Calculated properties

| Crystal | Symmetry | System | Theory | Remark | Result |
|---|---|---|---|---|---|
| cristobalite-like GeSe₂ | I4̄2d, No. 122 | Bᵢ center | r2SCAN+rVV10 with HSE06 band edges | a lower state may be missing; the guest may have taken a host atom's site | transition level above valence band (+2/+1) 0.48 eV; transition level below conduction band (+2/+1) 1.89 eV; transition level above valence band (+1/0) 0.94 eV; transition level below conduction band (+1/0) 1.43 eV |
| gaseous MoBr3 | - | name: molybdenum tribromide | ωB97M-V//ωB97X-D3(BJ) | - | change in the cation's energy on relaxing from the neutral's geometry -0.19 eV; change in the anion's energy on relaxing from the neutral's geometry -0.64 eV |
| pristine Si(001)(2×1) | - | band of the umbrella of GeH3 bonded to Si (one mode per cell) at the reacting site after the step GeH4(g) → GeH3* + H* (at the two atoms of one dimer (bare Si and bare Si)), cell area 2.4 nm² | r2SCAN+rVV10 | the product may have lower forms | harmonic wavenumber 779 cm-1; harmonic wavenumber with D in place of H 559 cm-1 |
| IrI₂(ads) → IrI(ads) + I(ads) on Si-terminated IrSi(011) (axes b < a < c) | - | - | harmonic transition-state theory on optB88-vdW//rev-vdW-DF2 | the same calculation in rev-vdW-DF2 missed its lab check on barriers | log10 of the forward rate constant in s⁻¹ (200 °C) 9.7; log10 of the forward rate constant in s⁻¹ (300 °C) 10.1; log10 of the forward rate constant in s⁻¹ (400 °C) 10.4; log10 of the backward rate constant in s⁻¹ (300 °C, per site at unit coverages) 10.8 |
| La₂IrIn₈ | P4/mmm, No. 123 | crystal structure from r2SCAN | HSE06 + Boltzmann transport with a constant mean free path | the same calculation in r2SCAN missed its lab check; so anisotropic that a polycrystal's value can lie far from the mean | apparent carrier density from the size of the mean Hall coefficient at 295 K 1.40 ×10²² cm⁻³; Hall mobility at 295 K per nm of mean free path 2.47 cm²/(V s) |
| amorphous InGaZnO4 (cooled at 270 K/ps) | - | O atom (bonded to 1 In, 1 Ga and 1 Zn; 3.82 Å from the defect) at an O vacancy (charge +2; the missing O was bonded to 1 In, 1 Ga and 2 Zn; nearest metals In at 2.2 Å, Ga at 2.4 Å, Zn at 2.4 Å, Zn at 2.5 Å and In at 3.6 Å) | LAK on r2SCAN geometries | such values missed their lab check; a learned potential made the glass; the sign means little, as η is near 1 | quadrupole coupling C_Q of ¹⁷O -4.26 MHz |
| MoSi2 | I4/mmm | Cu migration by the vacancy mechanism, on Si's site, paired with a vacancy of Si | RPBE on r2SCAN geometries | the same calculation in r2SCAN missed its lab check; may not be converged with the cell's size; a lower, disordered structure isn't counted | activation energy of diffusion at a fixed vacancy concentration 0.89 eV |
| two Sc atoms substituting for Al, paired, at the 180° domain wall on (101̄0) in wurtzite AlN | - | (10-10) IDB*, defect charge q = 0, sites (0.333, 0.667, 0) and (0.333, -0.333, 0) referred to the non-polar parent structure, wall area per defect 93 Å² | r2SCAN+rVV10 | - | shortest bond of Sc (at its best place at the wall) 2.00 Å; Bader charge of Sc (at its best place at the wall) 1.87 e; shortest bond of Sc (in its preferred domain) 2.01 Å; Bader charge of Sc (in its preferred domain) 1.87 e |
| tetragonal (P42/nmc) Hf₀.₅Zr₀.₅O₂ doped with 6.25 at.% Si (cation basis) | - | epitaxially strained to the (111) plane of the polar phase at 0% biaxial strain, in its own lowest-energy orientation, single Hf₁₅Zr₁₅Si₂O₆₄ SQS | r2SCAN+rVV10 | the tetragonal cell is distorted, and is tetragonal only on average | effective coordination number of Si 4.0; mean bond length of Si 1.674 Å; effective coordination number of Hf 6.2; mean bond length of Hf 2.114 Å; effective coordination number of Zr 6.5; mean bond length of Zr 2.142 Å |
| clean Ru(0001) vs. amorphous Al₂O₃ with 7.2 OH/nm² | - | initial uptake of bis(ethylcyclopentadienyl)ruthenium after the inhibitor acetic acid (100 Pa; a full layer wherever it stays), under 10 Pa of precursor | transition-state theory on rev-vdW-DF2//r2SCAN+rVV10 (no better than guessing on published processes) | this method missed its lab check on sticking probabilities; first steps on ideal surfaces, not a film's selectivity; one patch of a glass that a learned potential made; the slab has a lower form; this approach missed its lab check on selectivity; uptake on Al2O3 may be too low; uptake on Ru(0001) is rough | log10 of the uptake rate on Ru(0001) over that on Al2O3 (150 °C) 17.1; log10 of the uptake rate on Ru(0001) over that on Al2O3 (250 °C) 14.0; log10 of the uptake rate on Ru(0001) over that on Al2O3 (350 °C) 11.9 |
| product complex (PC) for the ligand exchange AlF₃(g) + Zn(C₂H₅)₂(g) → Al(C₂H₅)F₂(g) + Zn(C₂H₅)F(g) | - | spin singlet | ωB97X-D3(BJ) | - | Al-F distance (bond that the reaction breaks) 1.79 Å; Al-F Mayer bond order (bond that the reaction breaks) 0.63; Zn-C distance (bond that the reaction breaks) 4.20 Å; Zn-C Mayer bond order (bond that the reaction breaks) 0.00; Al-C distance (bond that the reaction forms) 1.94 Å; Al-C Mayer bond order (bond that the reaction forms) 1.05 |
| gaseous Mo(NH2)⁻ | - | quintet, anion of: amidomolybdenum | ωB97X-D3(BJ) | - | Mo-N distance 2.025 Å |
| cubic BN | - | Cuᵢ center, net charge -1 e | r2SCAN + T-matrix | not checked against measurements; the defect's scattering is probably a little low; a weak resonance can come from the cell's size | resonant phonon-scattering frequency 5.4 THz |
| hydroxyl-covered wurtzite-type ZnO(0001) bearing 5.6 bridge-bonded OH groups per square nanometer | - | surface Zn atom (bonded to 3 O, and to O of the adsorbate; 1.3 Å below the adsorbate-free surface's top heavy atom; Zn-O 1.96 to 1.98 Å, Zn-adsorbate O 2.06 Å) beside intact adsorbed acetic acid, adsorbate coverage of 0.92 per nm² | PBEsol ΔSCF on r2SCAN+rVV10 geometries | the slab has an unscreened polarization field; the slab's own field lowers the top's lines by roughly 0.2 eV against the substrate's; at best metastable, as a reacted form is lower; a bond of the surface opens | core-level Zn 2p3/2 binding-energy shift (relative to the substrate's own line) 0.35 eV |
| polar orthorhombic (Pca21) Hf0.5Zr0.5O2 with Sm on 12.5% of the cation sites and compensating vacancies on 3.12% of the O sites | - | stress-free, one quasi-random Hf14Zr14Sm4O62 cell | r2SCAN+rVV10 | the polar phase is strongly distorted | mean Bader charge of Sm 2.21 e; mean Bader charge of Hf 2.72 e; mean Bader charge of Zr 2.68 e; mean Bader charge of O -1.36 e |
| strained Si₀.₂₅Ge₀.₇₅(001)-(2×1):H, lattice-matched in plane to Si (−3.0%), with the reaction site excluded from the H coverage | - | reaction SiHCl3(g) → SiHCl2* + Cl* (dissociative adsorption) at the two atoms of one dimer (bare Si and bare Si), 2.36 nm² surface cell | r2SCAN+rVV10 | one random arrangement of the alloy | length of the new Si-Si bond in the product 2.33 Å; length of the new Cl-Si bond in the product 2.08 Å |
| As₂Se₃ | C2/m, No. 12 | Sn_{Se} center, Wyckoff position 4i, 3-fold coordinated by As at 2.64 Å on average, Δμi = 0 for all elements (elemental references) | HSE06 | not checked against measurements | formation energy with Fermi level in mid gap 1.00 eV; most stable charge with Fermi level in mid gap 0.00 e; formation energy with Fermi level at valence band top (charge 0) 1.00 eV; formation energy with Fermi level at valence band top (charge -2) 2.41 eV |
| HfZrO4 | P-1 | interstitial Al, an ordered alloy | r2SCAN with HSE06 band edges | a lower state may be missing | zero phonon line (hole capture at charge +1) 4.32 eV; relaxation energy (hole capture at charge +1) 1.65 eV; mean phonon energy (hole capture at charge +1) 52 meV; classical barrier to nonradiative capture (hole capture at charge +1) 1.09 eV; emission width at 300 K (hole capture at charge +1) 0.79 eV |
| O guest atom in an interstitial hole of the asymmetric 64° (8 9̄ 1 12)/(3 2 5̄ 1̄8) grain boundary of A3 (hcp) Ru | - | stability rank 12 (of 159 sites, from the most stable down) by ML interatomic potential, 0.8 solute atoms per nm² of area | PBEsol + Landauer transport | the same calculation in r2SCAN missed its lab check on pure metals' clean boundaries; the solute changed the boundary's structure | specific resistance added to the clean boundary's 0.052 fΩ m²; specific resistance 0.744 fΩ m²; mean electron reflection probability (incident from the (8 -9 1 12) grain) 55.2 %; mean electron reflection probability (incident from the (3 2 -5 -18) grain) 57.0 %; Landauer conductance per area 0.7541 ×10¹⁵ S/m² |
| reaction CH₂C(O)CHC(CH₂)O* + O* → CH₂C(O)CHC(CH)O* + OH* on the Co(0001) surface | - | - | rev-vdW-DF2 | this method missed its lab check | activation barrier from the separately adsorbed reactants 1.56 eV |
| gaseous RuOCl2⁺ | - | cation of: dichlorooxoruthenium | ωB97M-V//ωB97X-D3(BJ) | - | ground-state spin multiplicity 2 |
| Al(CH₃CH(CH₂)CH₃)2 → Al(CH₃CH(CH₂)CH₃) + CH₃CH(CH₂)CH₃ (all species adsorbed, RhAl(110), Al/Rh termination) | - | - | rev-vdW-DF2 | this method puts whole depositions too far uphill | reaction energy (each species adsorbed separately) 0.01 eV |
| a Si dangling bond (backed by three Si) with N in place of the Si near the interface of Al2O3 on Si(001) | - | 0.9 Å into the Si from interface 1, the upper (001) face of Si against Al2O3 | HISS | one site in one model; shallow levels aren't counted | stable charge across the gap of Si 0.00 e |
| amorphous HfO2 and amorphous SiO2 between TiN(001) electrodes with 1.7 more O per nm² | - | O atom (bonded to 1 Si at 1.65 Å and 2 Hf at 2.12 to 2.35 Å; bonded to the added Si; 4.4 Å into the amorphous HfO2 from the electrode's outer plane) at Si on Hf's site (3.4 Å into the amorphous HfO2 from the electrode's outer plane) in a stack | r2SCAN ΔSCF | atoms' shifts narrowly missed their lab check; one small model of the interface; includes a wider rearrangement of the stack | core-level O 1s binding-energy shift (relative to the same atom without the defect) 1.09 eV |